Simulation summary

According to r2SCAN meta-GGA, the (101) surface of InAlAs2 (space group P-4m2) (remark: may be polar) has a surface energy of 0.75 J/m².